Calculated properties

## TaTiC2 (#166)
r2SCAN meta-GGA results
V/N: 11 Å^3/atom